AuZn2 [Pnma]; DFT (r2SCAN); spin polarisation of the current, negative for the minority spin 0.00 %; lowest plasma frequency of any direction 6.71 eV; highest plasma frequency of any direction 8.59 eV; resistivity times mean free path 10.1 10⁻¹⁶ Ω m²; resistivity times mean free path, along the best axis 8.7 10⁻¹⁶ Ω m²; resistivity times mean free path, along the worst axis 12.6 10⁻¹⁶ Ω m²
Mo2Tc [I4/mmm]; DFT (r2SCAN); spin polarisation of the current, negative for the minority spin 0.00 %; lowest plasma frequency of any direction 8.03 eV; highest plasma frequency of any direction 8.66 eV; resistivity times mean free path 5.2 10⁻¹⁶ Ω m²; resistivity times mean free path, along the best axis 4.9 10⁻¹⁶ Ω m²; resistivity times mean free path, along the worst axis 5.9 10⁻¹⁶ Ω m²